{"formula": "gas-phase dissociative attachment (e + Si(NH2)2 → NH2⁻ + Si(NH2))", "xc": "r2SCAN-D4//ωB97X-D3(BJ)", "remark": "not checked against measurements", "thermodynamic threshold energy at 0 K [eV]": 3.52}
{"formula": "a-In-Ga-O (cation ratio In:Ga = 1:5)", "case": "O atom (bonded to 3 Ga; 2.95 Å from the defect) at interstitial H (charge -1; as H on metal; nearest metals Ga at 1.5 Å, Ga at 2.5 Å, In at 2.5 Å, Ga at 3.0 Å and Ga at 3.2 Å)", "xc": "LAK on r2SCAN geometries", "remark": "such values missed their lab check; a learned potential made the glass; usually not the lowest form at this charge; includes a lasting rearrangement of the glass", "NQCC C_Q for ¹⁷O [MHz]": 5.10}
{"formula": "tetragonal GeSi3", "sg": "P-4m2, No. 115", "case": "lithium-on-silicon substitution, ordered alloy, Wyckoff position 2g with 2 Si and 2 Ge neighbors at an average distance of 2.38 Å", "xc": "G0W0@r2SCAN + r2SCAN relaxation energies", "remark": "a charge may not be stable; not converged with the cell's size; not checked against measurements", "trap level Et − Ev (-1/-2) [eV]": 0.86}
{"formula": "H at an interstitial site in amorphous In-Ga-Zn oxide (In:Ga:Zn = 5:1:6 at. ratio)", "case": "162-atom supercell, sample 1, EF at the CBM, referenced to ½H2", "xc": "HISS", "remark": "a learned potential made the glass; not checked against measurements; the trap may ionise in a larger cell; includes a lasting rearrangement of the glass", "most-stable-site formation energy (charge -1, OH plus two adjacent trapped electrons) [eV]": 0.43}
{"formula": "Al(C2H5)3I* + TiI3* ⟶ Al(C2H5)2I* + Ti(C2H5)I3* step at the Al-terminated γ-TiAl (110) slab", "xc": "r2SCAN+rVV10//rev-vdW-DF2", "remark": "this method puts whole depositions too far uphill; the slab's lower magnetic state isn't used", "reaction energy for separately adsorbed reactants and products [eV]": -0.68}
{"formula": "baddeleyite-type hafnium dioxide", "case": "hydrogen-fluorine pair (H(i)–F(i)), spin-polarized, total moment 0 μB at charge state 0 and 1 μB at charge state -1", "xc": "hybrid DFT (HSE06)", "remark": "one charge is never the lowest (negative U); the host also self-traps holes; such values missed their lab check", "free-to-bound emission linewidth at 0 K (hole capture in charge state -1) [eV]": 0.52}
{"formula": "AbA–CbC bilayer heterostructure with WSe2 beneath H-MoSTe (atomic planes Te, Mo, S from the top down)", "case": "atomic planes listed from the bottom, A/B/C for anions, layers strained to share one in-plane unit cell", "xc": "HSE06 on r2SCAN+rVV10 geometries", "remark": "not checked against measurements", "valence band maximum at the Γ point with respect to the top-surface vacuum level [eV]": -3.926, "fraction of the VBM state localized on layer 1 from the bottom [%]": 67, "fraction of the VBM state localized on layer 2 from the bottom [%]": 33, "conduction band minimum at 0.56 of the way along Γ–K relative to the top vacuum level [eV]": -3.129, "contribution of layer 1 from the bottom to the conduction band minimum [%]": 2, "contribution of layer 2 from the bottom to the conduction band minimum [%]": 98}
{"formula": "reaction Ni(CH2CHCH2)(Cp)* → Ni(CH2CHCH2)* + (Cp)* on Al/Ni-terminated NiAl(110)", "xc": "r2SCAN+rVV10//rev-vdW-DF2", "remark": "this method puts whole depositions too far uphill", "reaction energy for separately adsorbed reactants and products [eV]": -0.98}
{"formula": "(Al, F) co-doped rutile TiO2 with 1 Al replacing Ti and 1 F replacing O in 8 formula units", "case": "most stable arrangement identified, unstressed, Cm (No. 8), ideal rutile frame with a ≤ b, mechanically clamped monodomain at 0 K", "xc": "r2SCAN+rVV10 with PBEsol's Born charges and ε∞", "remark": "this method missed its lab check; undoped rutile TiO2 comes out much too soft", "relative permittivity εr in the c direction from the D–E chord between ±1 MV/cm": 111, "induced polarization at 1 MV/cm in the stiffer direction along the c axis [μC/cm2]": 9.15, "U_stored (1 MV/cm, E ∥ c, stiffer polarity) [J/cm³]": 4.33, "field-induced polarisation along c at 1 MV/cm, softer sense [μC/cm2]": 10.32, "volumetric energy density stored on charging to 1 MV/cm along c with the softer bias polarity [J/cm³]": 5.07}
{"formula": "AlN (wurtzite), B content 4.17% and La content 4.17% of cation sites", "case": "no applied stress, one SQS realization with cell contents Al44B2La2N48", "xc": "DFT-LDA", "remark": "not checked against measurements", "lattice parameter a [Å]": 3.100, "c-axis lattice constant [Å]": 4.968}
{"formula": "bare α-Al2O3(1-102)", "case": "etch step HF(g) → F (on 1 Al) + H (on 1 O) (HF splitting its H-F bond, starting over Al and O), 1.22 nm² cell", "xc": "r2SCAN+rVV10", "remark": "not checked against measurements", "energy change on forming the product from the separated reactants [eV]": -2.26}
{"formula": "reaction Ru(C2H5)Cp(CO)* → Ru(C2H5)(Cp)* + CO* on Ru(10-11)", "xc": "harmonic transition-state theory on rev-vdW-DF2", "remark": "this method missed its lab check on barriers; a bond is so stretched that an adsorbate may be little more than its pieces; the barrier may be far too high, as the path may not begin at the reactant's lowest pose; the path may not begin at the reactant's pose", "decadic logarithm of the forward rate coefficient in s⁻¹ at 200 °C": 3.3, "decadic logarithm of the forward rate coefficient in s⁻¹ at 300 °C": 4.9, "decadic logarithm of the forward rate coefficient in s⁻¹ at 400 °C": 6.0}
{"formula": "zircon (ZrSiO4)", "case": "vacant silicon site, charge -3, spin 1/2, about Cs symmetry, nucleus: Zr with 8 O at 1.91 to 2.37 Å, 4.52 Å from the atom with the most spin", "xc": "hybrid DFT (HSE06)", "remark": "this charge is never the stable one; the sign means little, as η is near 1", "CQ(⁹¹Zr) [MHz]": -43.8, "asymmetry of the EFG tensor": 0.99}
{"formula": "gas-phase reaction Mn(acac)2 → Mn(acac) + acac", "case": "acac: acetylacetonato", "xc": "a collision-limit estimate on r2SCAN-D4//PBE0-D3(BJ)", "remark": "not checked against measurements", "log10 of the upper limit to the high-pressure-limit rate constant (s⁻¹) at 200 °C": -26.7, "log10 of the upper limit to the high-pressure-limit rate constant (s⁻¹) at 300 °C": -18.4, "log10 of the upper limit to the high-pressure-limit rate constant (s⁻¹) at 400 °C": -12.6}
{"formula": "amorphous MoO3 surface bearing 4.1 OH groups per square nanometer, a model of the native oxide on Mo metal", "case": "reaction O-H* + Mo(NMe2)4 → O-Mo(NMe2)3* + HNMe2 (Mo(NMe2)4 = tetrakis(dimethylamido)molybdenum), 1.46 nm² periodic slab model", "xc": "r2SCAN+rVV10", "remark": "a structure isn't fully relaxed; an unconfirmed saddle; one patch of a glass that a learned potential made", "atoms-in-molecules (AIM) charge of the reacting O atom at the transition state [e]": -1.16, "atoms-in-molecules (AIM) charge of the reacting H atom at the transition state [e]": 0.58, "atoms-in-molecules (AIM) charge of the reacting Mo atom at the transition state [e]": 2.40, "atoms-in-molecules (AIM) charge of the reacting N atom at the transition state [e]": -1.15}
{"formula": "the reaction CH2CHCH2* → CH2CCH2* + H* on Ir(111)", "xc": "r2SCAN+rVV10//rev-vdW-DF2", "remark": "the same calculation in rev-vdW-DF2 missed its lab check", "energy barrier for the surface reaction from the adsorbed initial state [eV]": 0.35}
{"formula": "interstitial H near the interface of amorphous HfO2 on amorphous InGa3Zn2O8", "case": "3.8 Å into the amorphous HfO2 from interface 2, bonded to 1 O at charge +1, bonded to 3 Hf at charge -1", "xc": "hybrid DFT (HSE06)", "remark": "one site in one model; a metastable level; includes a wider rearrangement of the stack; this method missed its lab check", "0/-1 trap level above the valence band edge of amorphous InGa3Zn2O8 [eV]": 1.91, "separation between the amorphous InGa3Zn2O8 conduction-band edge and the 0/-1 trap level, EC − Et [eV]": 0.95, "0/-1 trap level above the valence band edge of amorphous HfO2 [eV]": 1.81, "separation between the amorphous HfO2 conduction-band edge and the 0/-1 trap level, EC − Et [eV]": 3.74}
{"formula": "zinc blende Ga0.75Sc0.25N with In on 16.7% of the cation sites", "case": "stress-free, one quasi-random Ga28Sc12In8N48 cell", "xc": "r2SCAN+rVV10", "ECN(Ga)": 4.0, "average bond length of Ga [Å]": 1.966, "ECN(Sc)": 4.0, "average bond length of Sc [Å]": 2.074, "ECN(In)": 4.0, "average bond length of In [Å]": 2.137}
{"formula": "amorphous phase of In-Ga-Zn-O with 1:1:4 cation stoichiometry", "case": "O atom (neighbours Zn at 1.91 Å (which has 3 O), Zn at 1.97 Å (4 O), Zn at 2.01 Å (4 O), Zn at 2.03 Å (3 O); 2.7 Å from the defect) at an O vacancy (charge +1; the missing O was bonded to 4 Zn; nearest metals Zn at 1.9 Å, Zn at 2.1 Å, Zn at 2.3 Å, Zn at 3.1 Å and In at 3.5 Å)", "xc": "DFT (r2SCAN)", "remark": "a learned potential made the glass; this form is never the stable one in HSE06", "local s spin magnetization inside the PAW sphere [electrons]": 0.010, "p-projected spin density integrated over the atomic PAW sphere [electrons]": 0.084}
{"formula": "N_O defect in a-In-Ga-Zn-O with a cation ratio of In:Ga:Zn = 5:1:3", "case": "O site, original bond lengths Ga–O 1.92 Å, Zn–O 2.14 Å, In–O 2.26 and 2.28 Å, EF at the CBM, referenced to ½N2 and ½O2", "xc": "hybrid DFT (HSE06)", "remark": "a learned potential made the glass; not checked against measurements, and a related check on crystals missed; a single hole may be bound too weakly; one site in one model", "energy of formation for charge state 0 [eV]": 4.86}
{"formula": "underdense amorphous InGaZnO4 of density 5.53 g/cm³", "case": "O atom (bonded to 1 In, 1 Ga and 1 Zn; 3.98 Å from the defect) at interstitial H (charge +1; as a hydroxyl; nearest metals In at 2.7 Å, In at 2.7 Å, Ga at 2.9 Å, In at 3.6 Å and Ga at 4.0 Å)", "xc": "LAK on r2SCAN geometries", "remark": "such values missed their lab check; a learned potential made the glass", "NQCC C_Q for ¹⁷O [MHz]": 3.45}
{"formula": "CH2F2 adsorbed on bare Cu(111)", "case": "coverage 1.14 per nm², intact", "xc": "r2SCAN+rVV10", "surface deformation energy [eV]": 0.00, "adsorbate preparation energy [eV]": 0.00, "interaction energy of the strained adsorbate and surface in the distortion/interaction analysis [eV]": -0.27, "nonlocal dispersion contribution to the adsorption energy [eV]": -0.17, "ΔZPE_ads [eV]": 0.01, "highest harmonic wavenumber of the adsorbate [1/cm]": 3100}
{"formula": "gas-phase reaction cod → cyclo[CH2CHCHCH2CHCHCHCH] + H2", "case": "cod: 1,5-cyclooctadiene", "xc": "optB88-vdW//PBE0-D3(BJ)", "remark": "the same calculation in ωB97M-V missed its lab check on main-group barriers", "Eyring activation enthalpy at 298 K (single step) [kJ/mol]": 235.8}
{"formula": "TiI2* → TiI* + I* on Si-terminated TiSi(210) (b < c < a)", "xc": "r2SCAN+rVV10//rev-vdW-DF2", "remark": "the same calculation in rev-vdW-DF2 missed its lab check", "energy barrier for the surface reaction from the adsorbed initial state [eV]": 1.14}